First-principles data

r2SCAN+rVV10 predicts that Nb(NMe2)5 adsorbed on bare Cu(111) (coverage 0.67 per nm², intact) has a shortest bond from adsorbate H to surface Cu of 2.30 Å, a largest change in Nb-N bond length on adsorption of 0.018 Å, a largest change in C-H bond length on adsorption of 0.017 Å and a largest change in C-N bond length on adsorption of -0.015 Å.